{"compound": "low-density non-crystalline InGaZnO4 (mass density 4.75 g/cm³)", "system": "O atom (bonded to 2 In and 1 Ga; 3.37 Å from the defect) at interstitial H (charge +1; as a hydroxyl; nearest metals Ga at 2.5 Å, In at 2.8 Å, In at 2.9 Å, In at 3.0 Å and In at 3.0 Å)", "method": "r2SCAN meta-GGA", "remark": "not checked against measurements; a learned potential made the glass; includes a lasting rearrangement of the glass; without the cell's charged background, about 0.2 eV higher per unit of positive charge; with the core hole its sign may differ", "initial-state oxygen 1s core-electron binding energy minus its mean value in the film without defects [eV]": -0.27, "initial-state ΔBE(O 1s) vs. the same atom without the defect [eV]": 0.18}